Crystal; Symmetry; Functional; Remark; ΔH_mix relative to Zr3Ir2PdAl3 (P-62m) and Zr3Ni2PdAl3 (P-62m) [meV per atom]
Zr3NiIrPdAl3; P-6; TM; doubtful: it includes the strain energy of another functional's geometry; -6.185